Simulation summary

compound  space group  functional  remark  mixing enthalpy with respect to P3m1 InGa₃P₃Sb and P3m1 InAl₃P₃Sb [meV atom⁻¹]
ordered In₀.₂₅Al₀.₃₇₅Ga₀.₃₇₅P₀.₇₅Sb₀.₂₅  Cm  vdW-DF2  doubtful: it includes the strain energy of another functional's geometry  0.353